DFT results

Crystal, Space group, Method, Remark, Mixing energy relative to Y2Sc3InN6 and Y2Al3InN6 in the C2/m structure [meV atom⁻¹]
ordered YSc0.5AlIn0.5N3, C2/m, vdW-DF-C09, doubtful: it includes the strain energy of another functional's geometry, 49.30